Computed values

1. cubic Sc2RuNi(110) (space group Fm-3m, cubic), 6.7 Å thin film: HSE06 (remark: doubtful: it includes the strain energy of another functional's geometry) γ_surf 1.88 J/m²
2. rhombohedral Fr3Cu3As2 (space group R-3m, rhombohedral), S_As, substitution level 1/8: HSE06 calculated maximum gap around the Fermi energy 1.640 eV, calculated HOMO-LUMO energy gap ΔEHL 0.000 eV
3. La6ZnBi2 (space group P-62m): PET-OMat-S (machine-learned potential) (remark: without LO-TO splitting) highest phonon wavenumber at q = 0 (without LO–TO splitting) 167 1/cm
4. orthorhombic V5Si(010) (space group Cmmm, orthorhombic), 12.2 Å thin film: HSE12s (remark: doubtful: it includes the strain energy of another functional's geometry) γ_surf 3.26 J/m²
5. HfTaSe3Te (space group P3m1), As substituting for Te, 1 in 4: vdW-DF2 N(E) within ~0.4 eV of EF 0.369 states/eV per atom
6. Pt5Ni4, (001) thin film, approx. thickness: 8 Å, orientation: {210} (parent cubic basis), substitution: Ir for outermost Ni: LDA work function 5.13 eV
7. orthorhombic BeZnTe2(010) (space group Pna21, orthorhombic), 8.2 Å thin film: MACE-MPA-0+D3(BJ) (machine-learned potential) γ_surf 0.47 J/m²
8. tetragonal BaMg2AuSi(100) (space group I4mm, tetragonal), 6.8 Å thin film: rMS-RPBEl (remark: doubtful: it includes the strain energy of another functional's geometry) γ_surf 0.86 J/m²
9. triclinic MgCu2Zn10 (space group P-1, triclinic), V_Cu⁰, pure-element reservoirs, 26-atom supercell: r2SCAN formation energy E_f 0.65 eV
10. α-FeMoO4 (space group C2/m, monoclinic), V_O⁰ (site 4 of 5), 24-atom simulation cell: r2SCAN (remark: doubtful) average outward movement of the atoms coordinating the defect site 0.273 angstrom, maximum host-atom displacement Δr_max 0.364 angstrom
11. trigonal SrY2S3(11-20) (space group P-3m1, trigonal), 7.9 Å thin film: MS-B86bl (remark: doubtful: it includes the strain energy of another functional's geometry) γ_surf 0.90 J/m²
12. trigonal Ag3Cu2Al (space group P3m1, trigonal): r2SCAN N(E) within ~0.4 eV of EF 0.272 states/eV per atom